DFT results

With SevenNet-l3i5 (machine-learned potential), we obtain for CaMgRh2C2 (Fmmm) (on the lattice of CaMgRh2N2) a wavenumber of the lowest-lying optical phonon at the Brillouin zone centre (negative if imaginary) of -93.31 cm-1.
Calculations on Mo3S5Te (P3m1) with r²SCAN+rVV10 (remark: without LO-TO splitting) yield a maximum zone-center phonon frequency (no LO-TO splitting) of 401 cm-1.
With WC, we obtain for Sr2MnSnO6 (I4/m) (+2.4% biaxial strain in the (001) plane) a magnetic moment of 0.30 μB per atom.
With r2SCAN, we obtain for ordered Mg0.5Zn0.5O (R-3m) (remark: without LO-TO splitting) a maximum zone-center phonon frequency (no LO-TO splitting) of 557 cm-1.
Calculations on LuScTe2BrCl (Pmm2) (-1.5% biaxial strain in the (001) plane) with rVV10 yield an elastic strain energy of 4.340 meV atom⁻¹ and a mean in-plane normal stress in the tension-positive convention of -1.513 GPa.
Calculations on ordered AlP0.5As0.25Sb0.25 (I-4) with r2SCAN (remark: doubtful) yield a m_e* of 0.28 m_0.
With LDA, we obtain for H2GaCl5 (P1) a wavenumber of the lowest-lying optical phonon at the Brillouin zone centre (negative if imaginary) of 61.45 cm-1.
Calculations on Sr2LaNbO6 (Fm-3m) with PBEsol (remark: without LO-TO splitting) yield a maximum zone-center phonon frequency (no LO-TO splitting) of 835 cm-1.